Simulation summary

Compound  Symmetry  System  Theory  Remark  Result
Ga4AuPt3Sr2  C222, No. 21  -  HSE  -  N(E) within ~0.4 eV of EF 0.378 states/eV per atom
LaRhAl5  P4/mmm  Zn substituting for Al (3-fold site), 1 in 20  PBEsol+DMFT  -  largest screened d-shell local moment in the paramagnetic phase 0.037 μ_B; largest instantaneous d-shell moment m_inst 1.112 μ_B
FePS  P21/c  Mn substituting for Fe, 1 in 12  GGA-PBEsol  doubtful: the cell isn't fully relaxed  cell spin magnetic moment 1 μ_B; maximum spin magnetic moment on a single atom 0.663 μ_B
Ni6InSn  P4/mmm  neutral Ni vacancy (next to 4 In and 8 Ni), 32-atom cell  GGA-PBEsol  -  N(E) within ~0.4 eV of EF 1.130 states/eV per atom; spin polarization P close to the Fermi level -10.60 %; maximum spin magnetic moment on a single atom 0.183 μ_B
Ag3Pd2Mg4  P-3m1, No. 164  (10-10) facet, t_film = 3.9 Å  AM05  doubtful  N(E) within ~0.2 eV of EF 0.292 states/eV per atom
FeBaS2O8  P-3, No. 147  neutral O vacancy defect (Vac_O) (3-fold site), 36 atoms per supercell  GGA-PBEsol  -  cell spin magnetic moment 12 μ_B; maximum spin magnetic moment on a single atom 3.449 μ_B
Sn2Ag3Au4  C2/m, No. 12  -  MS1  doubtful: it includes the strain energy of another functional's geometry  formation energy from the elements -0.09 eV/atom
Cd2BeSeTe2  Imm2, No. 44  (010) facet, t_film = 6.4 Å  GGA-PBEsol  -  E_surf 0.37 J m-2
Sn3SSe5  P31m  -  rev-vdW-DF2  -  electron effective mass 0.28 m₀
Au18Mn2TaHf3  I4mm, No. 107  -  GGA-PBEsol  -  net magnetic moment μ 0.38 μB/atom
In3Ag3Y2Gd  Amm2, No. 38  -  MGGAC  -  N(E) within ~0.4 eV of EF 0.482 states/eV per atom; spin polarization P close to the Fermi level -3.66 %; maximum spin magnetic moment on a single atom 6.930 μ_B
Mn2La3Sb3O14  R-3m, No. 166  substitutional Fe impurity at the Mn site (Fe_Mn) (8-fold site), 1-in-4 replacement  r²SCAN  -  cell spin magnetic moment 19 μ_B; maximum spin magnetic moment on a single atom 4.393 μ_B
Al4ScY5  P4/mmm, No. 123  (110) facet, t_film = 5.0 Å  r²SCAN  -  WF 3.00 eV
Al4NiIr2Ru  P4mm, No. 99  neutral Ir vacancy defect (Vac_Ir) (8-fold site), 32 atoms per supercell  TM  -  N(E) within ~0.4 eV of EF 0.303 states/eV per atom
Sn7In2  P-31m, No. 162  -  GGA-PBEsol  -  N(E) within ~0.2 eV of EF 0.459 states/eV per atom
VTi7Si8  Pmmm, No. 47  substitutional As impurity at the Si site (As_Si) (next to 4 Si, 7 Ti and 1 V), 1-in-16 replacement  DFT-LDA  -  N(E) within ~0.4 eV of EF 0.666 states/eV per atom